Computed values

According to DFT-r2SCAN, SrMg2Sb2 in P-3m1 has an enthalpy of formation of -0.94 eV per atom.
At the r2SCAN+rVV10 level, KSrSb in Pnma shows an enthalpy of formation of -0.98 eV per atom.
At the r2SCAN+rVV10 level, KVOF3 in Aea2 shows an enthalpy of formation of -3.06 eV per atom.
According to DFT-PBEsol, Li2CuAsO4 in Pmn21 has an enthalpy of formation of -1.52 eV per atom.
According to r2SCAN+rVV10, Cs3ScCl6 in P21/c has an enthalpy of formation of -2.46 eV per atom.
According to DFT-r2SCAN, Mn2PtGe in P4/mmm has an enthalpy of formation of -0.43 eV per atom.
At the r2SCAN+rVV10 level, RbKO in P4/nmm shows an enthalpy of formation of -1.15 eV per atom.
At the DFT-PBE level, umangite (Cu3Se2) shows an enthalpy of formation of -0.13 eV per atom. In the lab, it shows a formation enthalpy of -96.8 kJ/mol, or -0.201 eV/atom (298.15 K, mean of direct synthesis calorimetry and electrochemical cell results).